First-principles data

Crystal	Space group	Theory	Wavenumber of the lowest-lying optical phonon at the Brillouin zone centre (negative if imaginary) [cm^-1]
Ga5IrY	P4/mmm	HSE	84.06